{"compound": "tetragonal AuMgZn₂", "space_group": "I4/mmm, #139", "system": "(100) surface, film 6.0 angstroms in thickness", "method": "HSE06 hybrid DFT", "remark": "doubtful: it includes the strain energy of another functional's geometry", "surface energy [J/m2]": 1.03}
{"compound": "hexagonal In₂IrMg₄Pd", "space_group": "P6̄m2, #187", "system": "(112̄0) surface, film 6.9 angstroms in thickness", "method": "r2SCAN meta-GGA", "surface energy [J/m2]": 1.05}